According to r2SCAN meta-GGA, an In atom (bonded to 6 O; to 5 O without the defect; 2.86 Å from the defect) at interstitial H (charge -1; as a hydroxyl; nearest metals Zn at 2.5 Å, Ga at 2.7 Å, Ga at 2.8 Å, Zn at 2.8 Å and In at 2.9 Å) in amorphous InGaZnO₄ generated with a cooling rate of 3 K/ps (remark: not checked against measurements; a learned potential made the glass; metals trap two of the electrons, and in HSE06 such forms are almost never as stable as charge +1; without the cell's charged background, about 0.2 eV higher per unit of positive charge; with the core hole its sign may differ) has an In 1s binding energy shift in the initial-state approximation, relative to the In mean in the pristine film of -0.13 eV and a ΔEB(In 1s, initial state) with respect to the same site in the defect-free cell of -0.11 eV.